With DD-PBE0 on HSE06 geometries, we obtain for the Cr_La defect in A-type La2O3 (charge +1, spin 1, about C3v symmetry, nucleus: La with 7 O at 2.33 to 2.69 Å, 3.38 Å from the atom with the most spin, mean of 3 alike) (remark: hardly checked against measurements for such a metal; the isotropic part lacks core polarization) a ¹³⁹La Fermi contact hyperfine coupling of 19.8 MHz and an axial component T of the ¹³⁹La A-tensor (A∥ = a_iso + 2T) of 1.37 MHz.